Simulation summary

Crystal; Symmetry; Case; Functional; Remark; Relaxation volume [Å³]; Minimum dE_f/dε over defect orientations for biaxial tensile strain in the (001) plane [meV/%]; Upper bound over defect orientations of the formation energy change per unit tensile biaxial strain in the (001) plane [meV/%]; Minimum ∂E_form/∂ε over orientations, uniaxial tension along [100] with lateral relaxation [meV/%]; Rate of change of the formation energy with uniaxial-stress tensile strain along [100], highest value over orientations [meV/%]
L12 Al3Sc; Pm-3m; Ir on Al's site; DFT-r2SCAN; not checked against measurements; -3.6; 10; 45; 4; 33